Computed values

With optB88-vdW//rev-vdW-DF2, we obtain for the reaction MoOBr3* → MoOBr2* + Br* on Si-terminated tetragonal MoSi2(112) (remark: this method puts whole depositions too far uphill) a reaction energy (each species adsorbed separately) of -0.53 eV.